Compound	Space group	Case	Method	Remark	Result
Al2NP	P3m1	-	PET-OMat-S (machine-learned potential)	-	minimum optical phonon frequency ω_min at the Γ point (imaginary modes negative) 150.7 cm-1
Mg3VRh4	R-3m	-	PET-MAD-S 1.6 (machine-learned potential)	-	c44 77.61 GPa; Poisson's ratio (Voigt–Reuss–Hill average) 0.268; speed of sound (longitudinal, polycrystalline) 5.605 km/s; S-wave velocity of the polycrystalline material 3.157 km/s; elastic Debye temperature θ_D 431.1 K
AgAlZr	P-6m2, hexagonal	+1.5% axial strain in the [0001] direction	AM05	without LO-TO splitting	highest Γ-point phonon frequency 318 cm-1
Cd2SeTe2Zn	I-4m2, tetragonal	-	hybrid DFT (HSE06)	-	calculated band-gap energy 1.48 eV